Within r2SCAN+rVV10, the reaction O-H* + HfCp2Me2 → O-Hf(C5H5)2Me* + CH4 (HfCp2Me2 = bis(cyclopentadienyl)dimethylhafnium) on amorphous Al2O3 with 7.2 OH per 100 Å² of surface (in-plane cell area 1.11 nm²) (remark: one patch of a glass that a learned potential made; the slab has a lower form) is found to have a H-C distance at the transition state (a bond that the reaction forms) of 1.49 Å, a Hf-O distance at the transition state (a bond that the reaction forms) of 2.15 Å, a O-H distance at the transition state (a bond that the reaction breaks) of 1.14 Å, a Hf-C distance at the transition state (a bond that the reaction breaks) of 2.63 Å, a lower bound on the transition state's imaginary frequency of 867 cm-1 and a zero-point correction to the transition-state energy (relative to the separated reactants) of 0.00 eV.
Within LAK on r2SCAN geometries, an In atom (neighbours O at 2.04, 2.07, 2.12 and 2.17 Å; nearest metal Zn at 2.95 Å; 2.57 Å from the defect) at an O vacancy (charge +1; the missing O was bonded to 4 In; nearest metals In at 2.0 Å, In at 2.3 Å, In at 2.4 Å, In at 2.6 Å and In at 3.7 Å) in amorphous 5:1:3 indium-gallium-zinc oxide (remark: a learned potential made the glass; it may ionize in a larger cell; this form is never the stable one in HSE06) is found to have a net s spin on the atom (in its PAW sphere) of 0.001 electrons, a net p spin on the atom (in its PAW sphere) of 0.000 electrons and a net d spin on the atom (in its PAW sphere) of 0.001 electrons.